## Si:Te (thickness 2 µm, background doping 5e14 cm⁻³)
VASP (PBE, one k-point) results
first trap energy level (ET − EV): 0.506 eV
E_CBM − E(last level): 0.382 eV
log10 of the current density in the dark: -16.5 A/cm²

## Te–Al in 4 µm of silicon, doped to 6e14 cm⁻³
VASP (PBE, full mesh) results
first trap energy level (ET − EV): 0.866 eV
E_CBM − E(last level): 0.288 eV
log10 of the current density in the dark: -19.8 A/cm²

## S–Ga in 8 µm of silicon, doped to 3e14 cm⁻³
VASP (PBE, one k-point) results
first trap energy level (ET − EV): 0.685 eV
E_CBM − E(last level): 0.469 eV
log10 of the current density in the dark: -16.3 A/cm²

## tellurium–tin defect in 2-micron-thick silicon with a doping level of 1e15/cm³
VASP (PBE, one k-point) results
first trap energy level (ET − EV): 0.473 eV
E_CBM − E(last level): 0.443 eV
log10 of the current density in the dark: -15.3 A/cm²

## Te–Ga in 4 µm of silicon, doped to 6e14 cm⁻³
VASP (PBE, one k-point) results
first trap energy level (ET − EV): 0.836 eV
E_CBM − E(last level): 0.318 eV
log10 of the current density in the dark: -19.4 A/cm²

## tellurium–indium defect in 4-micron-thick silicon with a doping level of 1e15/cm³
VASP (PBE, full mesh) results
first trap energy level (ET − EV): 0.867 eV
E_CBM − E(last level): 0.287 eV
log10 of the current density in the dark: -20.2 A/cm²

## selenium–aluminum complex in a silicon layer of thickness 4 µm and dopant density 5×10¹⁴ cm⁻³
PBE plus HSE06's difference at one k-point, with HSE06 band edges results
first trap energy level (ET − EV): 0.876 eV
E_CBM − E(last level): 0.279 eV

## sulfur–aluminum defect in 2-micron-thick silicon with a doping level of 1.2e15/cm³
VASP (PBE, full mesh) results
first trap energy level (ET − EV): 0.752 eV
E_CBM − E(last level): 0.402 eV
log10 of the current density in the dark: -17.6 A/cm²

## selenium–gallium complex in a silicon layer of thickness 8 µm and dopant density 3×10¹⁴ cm⁻³
PBE plus HSE06's difference at one k-point, with HSE06 band edges results
first trap energy level (ET − EV): 0.905 eV
E_CBM − E(last level): 0.249 eV